DFT results

| compound | method | length of the newly formed W–H bond in the first product [angstrom] | Mayer bond index for the W-H bond formed in the first product | charge on W in the first product from Hirshfeld population analysis [e] | new Al–F bond length in the second product [angstrom] | MBO(Al–F) for the new bond in the second product | Al Hirshfeld charge (product 2) [e] |
|---|---|---|---|---|---|---|---|
| homogeneous gas reaction in which WHF₅ and AlH₃ swap ligands to yield WH₂F₄ and AlH₂F | ωB97X-D3(BJ) | 1.67 | 0.94 | 0.83 | 1.66 | 1.08 | 0.61 |